Formula & Case & Theory & Magnetic moment [μB/atom] \\
\hline
CuRu & slab model of the (11$\bar{2}$0) surface, about 8 Å thick, with Mn for the outermost Ru & PBEsol & 0.61 \\